compound & space group & case & theory & remark & result \\
\hline
In4GaP2Sb3 & R3m & -2% biaxial strain in the (0001) plane & DFT (PBEsol) & without LO-TO splitting & highest zone-center phonon 337 cm-1 \\
TaNb$_2$W$_3$C$_3$ & No. 156 & - & PET-OMat-S (machine-learned potential) & - & formation energy -0.31 eV/atom \\
ZrVC & C2/m & - & PBEsol+DMFT & - & largest lasting moment of a d shell in the paramagnet 0.226 μB; largest instantaneous moment of a d shell 1.807 μB; mass enhancement of the quasiparticles 1.192 \\
TiV3C4 & Pmm2 & - & PET-OMat-S (machine-learned potential) & - & lowest optical phonon at the zone centre (negative if imaginary) 137.4 cm⁻¹ \\
SrHfIr2Al & I-4m2 & - & DFT (PBEsol) & - & elastic constant C33 203.4 GPa; elastic constant C44 37.36 GPa; Drude plasma energy (mean over directions) 3.630 eV; Drude plasma energy (in the basal plane) 3.546 eV; Drude plasma energy (along c) 3.791 eV; resistivity times mean free path, ρλ (mean over directions) 17.80 10⁻¹⁶ Ω m² \\
CuHg2AlTe4 & I-42m & - & DFT (LDA) & - & elastic Debye temperature 178.5 K \\
MgZn$_3$S$_4$ & No. 115 & - & PET-MAD-S 1.6 (machine-learned potential) & - & mean lattice thermal conductivity at 300 K 19.19 W/(m K); lattice thermal conductivity across the c axis at 300 K 20.74 W/(m K); lattice thermal conductivity along the c axis at 300 K 16.10 W/(m K); mean lattice thermal conductivity at 300 K with a single isotope of each element 20.18 W/(m K) \\
RbCa$_2$O$_6$I & No. 148 & - & DFT (PBEsol) & - & elastic constant C44 33.13 GPa; highest zone-centre vibration of the computed cell 713.8 cm⁻¹; Poisson's ratio (Hill average) 0.275; longitudinal speed of sound in a polycrystal 5.209 km/s; transverse speed of sound in a polycrystal 2.901 km/s; elastic Debye temperature 384.7 K \\
tetragonal Al$_{2}$GaInSb$_{4}$ & No. 111 & - & PET-OMat-S+D3(BJ) (machine-learned potential) & without LO-TO splitting & highest zone-center phonon 316 cm-1 \\
LiNiBr$_4$ & No. 82 & - & DD-RSH-CAM & - & magnetic moment 0.00 μB/atom \\
Zr$_3$S$_3$SeTe$_2$ & No. 8 & -1.5% biaxial strain parallel to (001) & r2SCAN+D3(BJ) & - & volume 25.8 Å³/atom \\
CsLiCu$_2$Br$_4$ & No. 23 & - & PBEsol+D3(BJ) & - & calculated band gap 2.19 eV \\